BEEF-vdW run on Co3Ni3Ge2Si4 [Pm, No. 6], sheared by +3.38% between the [100] and [010] axes finished: density of states within about 0.4 eV of the Fermi level = 0.524 states/eV per atom
HSE06 hybrid DFT run on t-HfO2 (remark: doubtful) finished: hole mass (harmonic mean over directions) = 1.191 m_e
DFT (PBEsol) run on Pb4HgTe5 [I4/mmm, No. 139], -1% equibiaxial strain in (001) finished: energy relative to the unstrained cell = 2.491 meV/atom, mean in-plane stress, positive in tension = -1.163 GPa
HISS run on TiNb3S4Se4 [P3m1, No. 156], P = 1.5 GPa finished: largest spin moment on one atom = 0.645 μB